Computed values

When Cs$_2$MgI$_2$Cl$_2$ [I4/mmm, #139] is calculated with LDA (remark: without LO-TO splitting), the highest phonon wavenumber at q = 0 (without LO–TO splitting) is 225 cm-1.

When WRu$_2$Ni [I4/mmm, #139] is calculated with HSE06 (remark: without LO-TO splitting), the highest phonon wavenumber at q = 0 (without LO–TO splitting) is 232 cm-1.

When NiAu$_2$In [P4/mmm, #123] is calculated with PBEsol (remark: without LO-TO splitting), the highest phonon wavenumber at q = 0 (without LO–TO splitting) is 175 cm-1.

When HfNb$_5$ [Cmmm, #65] (constrained to the TaNb$_5$ lattice) is calculated with HSE06 (remark: without LO-TO splitting), the highest phonon wavenumber at q = 0 (without LO–TO splitting) is 200 cm-1.

We ran optB88-vdW on γ-titanium aluminide [P4/mmm, #123] (uniaxial strain ε = -3% along [001]) (remark: without LO-TO splitting) and found that its highest phonon wavenumber at q = 0 (without LO–TO splitting) is 310 cm-1.

We ran PBEsol on LaAuCu$_2$ [R3m, #160] (remark: without LO-TO splitting) and found that its highest phonon wavenumber at q = 0 (without LO–TO splitting) is 205 cm-1.

We ran PET-MAD-S 1.6 (machine-learned potential) on CaAl$_2$C$_2$ [P$\bar{3}$m1, #164] (remark: without LO-TO splitting) and found that its highest phonon wavenumber at q = 0 (without LO–TO splitting) is 588 cm-1.

We ran r2SCAN on tetragonal TiTlAuAg2Te4 [P-42m] (remark: without LO-TO splitting) and found that its highest phonon wavenumber at q = 0 (without LO–TO splitting) is 267 cm-1.

We ran PBEsol on GaAl5P6 [P-4m2] (at 2 GPa) (remark: without LO-TO splitting) and found that its highest phonon wavenumber at q = 0 (without LO–TO splitting) is 489 cm-1.

We ran PET-OMat-S (machine-learned potential) on PbCdSSe [P6$_3$mc, #186] (constrained to the HgCdSSe lattice) (remark: without LO-TO splitting) and found that its highest phonon wavenumber at q = 0 (without LO–TO splitting) is 306 cm-1.

When WVGe$_2$Si$_2$ [Amm2, #38] is calculated with PET-OMat-S (machine-learned potential) (remark: without LO-TO splitting), the highest phonon wavenumber at q = 0 (without LO–TO splitting) is 346 cm-1.

When Mg3HgTe4 [P-43m] (at 2 GPa) is calculated with PBEsol+D3 (remark: without LO-TO splitting), the highest phonon wavenumber at q = 0 (without LO–TO splitting) is 298 cm-1.